Calculated properties

At the TASK on r2SCAN geometries level, Zn-doped SiGe (F-43m, 7.3×10²⁰ cm⁻³, 3.12% of Ge sites substituted) (ordered alloy, periodic dopants in charge state q = 0, undoped lattice parameters from r2SCAN, w/o SOC) (remark: not checked against measurements) shows a spectral weight of the unfolded band at the Fermi surface of 63 %, a relative Zn weight in the band's Fermi-surface states of 11 % and a contribution of the replaced host atom to the band at the Fermi surface before doping of 1.9 %.